Simulation summary

| Crystal | Symmetry | Case | Theory | Remark | Result |
|---|---|---|---|---|---|
| tetragonal Al4Ba | No. 139 | - | WC | - | D(E) averaged from about 0.2 eV below to about 0.2 eV above E_F 0.267 states/eV per atom |
| HfZr | P-6m2 | at 3 GPa | DFT-PBEsol | - | D(E) averaged from about 0.2 eV below to about 0.2 eV above E_F 0.891 states/eV per atom; average band velocity magnitude at E_F 3.055 10⁵ m/s |
| cubic tungsten(IV) oxide | No. 225 | - | DFT (LDA) | - | D(E) averaged from about 0.2 eV below to about 0.2 eV above E_F 1.374 states/eV per atom; average band velocity magnitude at E_F 2.204 10⁵ m/s; ΔE relative to P63/mmc 447.3 meV atom⁻¹ |
| monoclinic Hf3CeSi4 | No. 6 | uniaxial strain ε = -1% along [100] | DFT-PBEsol | doubtful | D(E) averaged from about 0.2 eV below to about 0.2 eV above E_F 0.650 states/eV per atom |